Computed values

Formula, Symmetry, Functional, Ga 4s orbital occupancy per atom, Occupied Ga 4s band center relative to the Fermi level [eV], Ga 4p orbital occupancy per atom, Occupied Ga 4p band center relative to the Fermi level [eV]
Sr3Au4In2Ga2, P-3m1, r2SCAN, 1.6, -6.09, 2.7, -2.03